| Compound | Space group | Method | Remark | Calculated band gap Eg [eV] | expt. |
|---|---|---|---|---|---|
| Ge2Nb2N5 | P63/mmc, No. 194 | r2SCAN | - | 0.0 | - |
| stannite Ag2ZnSiSe4 | I-42m, No. 121 | HSEsol | - | 1.4 | - |
| VWO4 | P21/c, No. 14 | r2SCAN+U | - | 0.0 | - |
| La2PdThO6 | P4/mmm, No. 123 | HSE06 | - | 0.6 | - |
| Dy9S8F11 | P63/mmc | r2SCAN+rVV10 | 4f levels left out | 2.7 | - |
| colquiriite-type LiSrAlF6 | - | DD-r2SCANH with spin-orbit coupling | - | 13.8 | optical gap 10.4 eV (optical absorption edge) |
| Na3BSe3 | P63/m, No. 176 | HSE06 | - | 3.3 | - |
| GeRe2O6 | P42/mnm, No. 136 | HSE06 | - | 2.3 | - |